Calculated properties

Task: estimate the WC result for MoAl5 in #167 (remark: doubtful: it includes the strain energy of another functional's geometry).
Answer: relative energy E_rel (reference: P321 structure) 2.30 meV/atom